When the transition state in the aqueous cleavage of the Mo-O bond of MoO2(OH)-OMoO2OH (a cluster model of MoO3) by OH⁻ (2 further explicit waters, etchant at 1 mol/L, hydrolysis; at this point: Mo-O breaks) is calculated with B3LYP-D4/C-PCM, the molybdenum–oxygen separation along the bond to the leaving group is 2.877 Å and the magnitude of the imaginary frequency ν‡ is 51 cm⁻¹.

We ran ωB97X-D3(BJ) on the gas-phase protolysis MoO2(acac)2 + N2H4 → MoO2(NH2NH)(acac) + Hacac (Hacac: acetylacetone (enol), acac: acetylacetonate) and found that its distance between the Mo and O atoms of the reacting bond in the first reactant is 2.00 Å, its Mayer bond order of the first reactant's reacting molybdenum–oxygen bond is 0.95, its Hirshfeld stockholder charge of the first reactant's molybdenum atom is 0.93 e, its reacting H-N bond distance in reactant 2 is 1.02 Å and its MBO(H–N) for the reacting bond in the second reactant is 0.99.

We ran B3LYP-D4/C-PCM on the aqueous Mo–O cleavage intermediate of MoO2(OH)-OMoO2OH (cluster model for MoO3) with HF as the attacking reagent (4 further explicit waters, etchant at 1 mol/L, a path on which the metal first binds the new group; at this point: with the bond whole and a new group other than water on the metal) and found that its molybdenum–oxygen separation along the bond to the leaving group is 1.943 Å, its new-bond length d(Mo–F) is 1.921 Å and its angle between the newly bound group and the leaving group at the reaction center is 152 degrees.